First-principles data

BaSI (C2/m), (010) surface, 9.5 Å film
functional: HSE06
specific surface energy: 0.24 J/m^2

monoclinic Ba$_2$Sr$_6$Ca(110) slab (C2/m), 10.8 Å film
functional: r²SCAN+SOC
remark: doubtful: it includes the strain energy of another functional's geometry
specific surface energy: 0.42 J/m^2

NbNiSi2 (P4/nmm), (100) surface, 3.5 Å film
functional: HSE06
remark: doubtful: it includes the strain energy of another functional's geometry
specific surface energy: 2.37 J/m^2

orthorhombic Ag$_2$CuAl$_4$(110) slab (Imm2), 11.3 Å film
functional: EAM (force field)
specific surface energy: 1.03 J/m^2

monoclinic CaPdGe(010) slab (P2$_1$/c), 11.4 Å film
functional: r²SCAN
specific surface energy: 1.13 J/m^2

rhombohedral BaHfAs$_2$(11$\bar{2}$0) slab (R$\bar{3}$m), 4.0 Å film
functional: mBEEF
remark: doubtful: it includes the strain energy of another functional's geometry
specific surface energy: 0.46 J/m^2

tetragonal V$_8$Sn(101) slab (I4/mmm), 8.6 Å film
functional: HISS
remark: doubtful: it includes the strain energy of another functional's geometry
specific surface energy: 2.23 J/m^2

monoclinic ZnAs$_2$(001) slab, 3.9 Å film
functional: HSE06
specific surface energy: 0.50 J/m^2

AuCu2 (I41/amd), (001) surface, 23.0 Å film
functional: EAM (force field)
specific surface energy: 1.31 J/m^2

Pd8InGa2 (Immm), (001) surface, 12.1 Å film
functional: HSEsol
remark: doubtful: it includes the strain energy of another functional's geometry
specific surface energy: 1.62 J/m^2

trigonal CaScCu$_2$Ge$_2$(11$\bar{2}$0) slab (P$\bar{3}$m1), 4.2 Å film
functional: HSE03
remark: doubtful: it includes the strain energy of another functional's geometry
specific surface energy: 1.25 J/m^2

V2In (I4/mmm), (110) surface, 4.5 Å film
functional: r²SCAN
specific surface energy: 1.74 J/m^2

hexagonal FePt$_2$(11$\bar{2}$0) slab (P6$_3$/mmc), 8.6 Å film
functional: LDA
remark: doubtful: it includes the strain energy of another functional's geometry
specific surface energy: 2.33 J/m^2

D019 Fe$_3$Ge(10$\bar{1}$0) slab, 13.1 Å film
functional: MACE-MPA-0 (machine-learned potential)
specific surface energy: 1.45 J/m^2

orthorhombic In$_2$Ga$_3$As$_2$Sb$_3$(100) slab (Imm2), 6.5 Å film
functional: r²SCAN
specific surface energy: 0.57 J/m^2

tetragonal Zr$_8$Cu(100) slab (I4/mmm), 9.5 Å film
functional: PBEsol
specific surface energy: 1.88 J/m^2

cubic CaIrP(001) slab (P2$_1$3), 9.2 Å film
functional: HSE06
remark: doubtful: it includes the strain energy of another functional's geometry
specific surface energy: 1.47 J/m^2

BaSn2Ge2 (I4/mmm), (100) surface, 7.4 Å film
functional: mBEEF
remark: doubtful: it includes the strain energy of another functional's geometry
specific surface energy: 0.39 J/m^2

monoclinic ZrTaC$_2$(010) slab (C2/m), 4.8 Å film
functional: r²SCAN
specific surface energy: 3.59 J/m^2

monoclinic BeHg$_5$Te$_6$(010) slab (Cm), 6.7 Å film
functional: r²SCAN
specific surface energy: 0.16 J/m^2

Cd5SeTe4 (I-4m2), (100) surface, 6.8 Å film
functional: MACE-MPA-0 (machine-learned potential)
specific surface energy: 0.19 J/m^2

rhombohedral ordered Sr$_{0.375}$Ca$_{0.625}$(11$\bar{2}$0) slab (R$\bar{3}$m), 10.0 Å film
functional: r²SCAN
specific surface energy: 0.50 J/m^2

tetragonal LaHf$_2$Ir$_2$(100) slab (I4/mmm), 8.9 Å film
functional: HSE06
remark: doubtful: it includes the strain energy of another functional's geometry
specific surface energy: 1.70 J/m^2

trigonal Hf$_2$Pd$_3$In(10$\bar{1}$0) slab (P$\bar{3}$m1), 12.0 Å film
functional: HSE06
remark: doubtful: it includes the strain energy of another functional's geometry
specific surface energy: 1.60 J/m^2